Computed values

At the r²SCAN with HSE06 band edges level, a Na vacancy defect in K$_{3}$NaTh$_{2}$O$_{6}$ [C2/c] (in the growth that favours it most) (remark: further charges may be stable) shows a formation energy with Fermi level in mid gap of 0.76 eV.

At the r²SCAN with HSE06 band edges level, interstitial V in Ba3(VO)2(PO4)4 [P-1] (in equilibrium with the phases into which the crystal would decompose) (remark: further charges may be stable) shows a formation energy with Fermi level in mid gap of 1.60 eV.

According to r²SCAN+rVV10 with HSE06 band edges, Pb on Bi's site in Ba2BiInSe5 [Cmc21] (in the growth that favours it most) has a formation energy with Fermi level in mid gap of 0.04 eV.

At the r²SCAN with HSE06 band edges level, an As antisite on the Zn site in orthorhombic BaZn$_{2}$As$_{2}$ (site 4c at 0.05 0.25 0.62, in the growth that favours it most) shows a formation energy with Fermi level in mid gap of 1.60 eV.